Simulation summary

crystal & symmetry & system & functional & result \\
\hline
tetragonal TaAuPtNi intermetallic & I-4m2 & using the TaIrPtNi cell parameters & hybrid DFT (HSE06) & net moment 0.0 μB/atom \\
tetragonal Al₃PAs₂ & I-4m2 & biaxial ε∥ = +1%, (001) plane & DFT (r2SCAN) & computed band gap 1.7 eV \\
Y6In2GaP3 & C2/m & - & PET-OMat-S (machine-learned potential) & volume 26 Å³/atom \\
CdPtSn2O6 & Cmmm & -0.75% uniaxial strain along [001] & BLYP & volume 14 Å³/atom \\
trigonal ZrSnS₃Te & P3m1 & - & r²SCAN+rVV10 & density of states within about 0.2 eV of the Fermi level 0.247 states/eV per atom \\
orthorhombic scandium aluminum silver selenide (Sc₂Al₃AgSe₈) & Imm2 & - & DFT (PBEsol) & bulk modulus 68 GPa \\
orthorhombic scandium molybdenum boride (ScMoB₂) & Amm2 & - & DFT (r2SCAN) & lattice constant a 3.107 Å; lattice constant b 3.257 Å; lattice constant c 9.017 Å; density 5.915 g/cm³; mean distance to the nearest neighbour 2.098 Å \\
orthorhombic Ca₂ZnNi₂ intermetallic & Immm & using the Ca₂MgNi₂ cell parameters & DFT (PBEsol) & computed band gap 0.0 eV \\